Relaxed structures from a DFT study of the aqueous cleavage of the Si-H bond of SiH(GeH3)2-H (a cluster model of SiGe) by HF with H3O⁺; 3 further explicit waters, its parts already together

They can include metastable forms and fragments. Learned potentials proposed many of the starting structures.

The reactants' complex (1 F, 2 Ge, 18 H, 4 O and 1 Si atoms, charge +1, singlet), relaxed in B3LYP-D4 in a continuum of water:
26
pbc="F F F"
Ge -0.236 -2.725 1.202
Si -0.576 -0.452 1.865
Ge 1.493 0.597 2.438
H -1.219 0.3 0.758
F -2.519 0.999 -1.979
O -1.407 -1.083 -2.132
O -1.089 2.723 -0.763
O 1.233 2.049 -1.119
O 1.208 -0.592 -1.691
H 1.064 -2.867 0.383
H -0.125 -3.647 2.433
H -1.405 -3.225 0.323
H -1.496 -0.411 3.034
H 2.135 -0.091 3.66
H 2.486 0.504 1.26
H 1.291 2.09 2.775
H -0.031 2.413 -0.895
H -1.725 -1.702 -1.453
H -2.019 0.043 -2.033
H -0.435 -0.949 -1.951
H -1.303 2.673 0.186
H -1.677 2.047 -1.23
H 1.268 1.072 -1.303
H 1.771 2.189 -0.322
H 1.75 -0.805 -2.469
H 1.561 -1.148 -0.976

The products' complex (1 F, 2 Ge, 18 H, 4 O and 1 Si atoms, charge +1, singlet), relaxed in B3LYP-D4 in a continuum of water:
26
pbc="F F F"
Ge 2.468 0.064 -2.115
Si 0.514 -1.222 -1.582
Ge 0.193 -1.656 0.755
H 3.099 -2.96 -0.857
F -0.786 -0.323 -2.093
O -1.737 0.502 3.333
O 0.813 2.235 0.52
O -2.932 0.778 -0.657
O -1.656 1.971 1.217
H 2.044 1.533 -2.322
H 3.144 -0.447 -3.401
H 3.477 -0.001 -0.955
H 0.419 -2.471 -2.378
H -1.311 -1.623 1.09
H 0.915 -0.601 1.613
H 0.756 -3.045 1.109
H -3.428 1.395 -1.219
H -2.574 0.59 3.818
H -1.689 -0.436 3.081
H 0.926 2.342 -0.439
H 1.31 1.429 0.739
H 2.853 -3.368 -1.452
H -2.267 0.37 -1.243
H -2.174 1.504 0.462
H -1.697 1.38 2.05
H -0.679 2.059 0.928
